Calculations on tetragonal Nb5Ge3 (I4/mcm, #140) with r²SCAN yield a volumetric mass density of 8.50 g/cc, an energy relative to competing phases of 13 meV per atom, a crystal binding energy relative to isolated atoms of 6.02 eV/atom and a DOS at EF of 0.45 per eV per atom. In experiments on Nb5Ge3 (I4/mcm), the density is 8.55 g/cm³ (W5Si3 type, X-ray density). With r²SCAN, we obtain for hexagonal Ni2Ge (P63/mmc, #194) a volumetric mass density of 9.14 g/cc, an energy relative to competing phases of 33 meV per atom, a crystal binding energy relative to isolated atoms of 4.62 eV/atom and a DOS at EF of 0.60 per eV per atom. Calculations on defect chalcopyrite CdGa2Se4 with r2SCAN+rVV10 yield a volumetric mass density of 5.28 g/cc, an energy relative to competing phases of -18 meV per atom and a crystal binding energy relative to isolated atoms of 3.33 eV/atom. In the lab, CdGa2Se4 (I-4) shows a density of 5.34 g/cm³ (thiogallate type (defect chalcopyrite)). Calculations on trigonal YMn2C2 (P-3m1, #164) with r²SCAN yield a volumetric mass density of 5.88 g/cc, an energy relative to competing phases of 56 meV per atom, a crystal binding energy relative to isolated atoms of 5.41 eV/atom and a DOS at EF of 0.36 per eV per atom. Calculations on rhombohedral CdIn2SnO6 (R3, #146) with r²SCAN yield a volumetric mass density of 7.19 g/cc, an energy relative to competing phases of 22 meV per atom and a crystal binding energy relative to isolated atoms of 4.32 eV/atom. With r2SCAN+rVV10, we obtain for tetragonal Cd32Te16Se16I (I-42m, #121) (non-spin-polarized) a volumetric mass density of 5.68 g/cc, a crystal binding energy relative to isolated atoms of 2.51 eV/atom and a DOS at EF of 0.172 per eV per atom. With r²SCAN, we obtain for tetragonal Fe2Al3 (I4/mmm, #139) a volumetric mass density of 5.15 g/cc, an energy relative to competing phases of 56 meV per atom, a crystal binding energy relative to isolated atoms of 4.22 eV/atom and a DOS at EF of 0.54 per eV per atom. Calculations on koutekite (Cu5As2) with r²SCAN yield a volumetric mass density of 8.26 g/cc, an energy relative to competing phases of 52 meV per atom, a crystal binding energy relative to isolated atoms of 3.55 eV/atom and a DOS at EF of 0.30 per eV per atom. In experiments on Cu5As2 (koutekite, hexagonal, P63/mmc), the density is 8.48 g/cm³ (measured specific gravity). With r²SCAN, we obtain for Cu16Fe9Si7Se32 (C2) a volumetric mass density of 5.23 g/cc, a crystal binding energy relative to isolated atoms of 3.77 eV/atom and a DOS at EF of 0.249 per eV per atom. With r²SCAN, we obtain for tetragonal Sc2Zr3Ge4 (P41212, #92) a volumetric mass density of 6.13 g/cc, an energy relative to competing phases of 21 meV per atom, a crystal binding energy relative to isolated atoms of 5.42 eV/atom and a DOS at EF of 0.59 per eV per atom. Calculations on Bi2O2(SO3) (Aem2) with r2SCAN+rVV10 yield a volumetric mass density of 7.19 g/cc, an energy relative to competing phases of 86 meV per atom and a crystal binding energy relative to isolated atoms of 4.20 eV/atom. Calculations on cubic Li2MgZn (F-43m, #216) with r²SCAN yield a volumetric mass density of 2.50 g/cc, an energy relative to competing phases of 15 meV per atom, a crystal binding energy relative to isolated atoms of 1.70 eV/atom and a DOS at EF of 0.35 per eV per atom.